Computed values

r2SCAN gives Si at the Σ7 (21-30)[0001] symmetric tilt grain boundary in hcp Ru (substituting for Ru, 3.28 solute atoms per nm²) (remark: the solute changed the boundary's structure) a nearest-neighbor Si-Ru distance (shortest) of 2.33 Å, a q_Bader(Si solute) of 0.66 e and an additional expansion perpendicular to the boundary plane vs. the clean boundary of -0.17 Å.

r2SCAN gives substitutional Si on Al sites at the Σ3 (111)[1-10] STGB in CsCl-structured RuAl (3.24 solute atoms per nm²) (remark: the solute's site lies off the boundary plane) a nearest-neighbor Si-Ru distance (shortest) of 2.40 Å, a nearest-neighbor Si-Al distance (shortest) of 2.99 Å, a q_Bader(Si solute) of 0.61 e and an additional expansion perpendicular to the boundary plane vs. the clean boundary of 0.00 Å.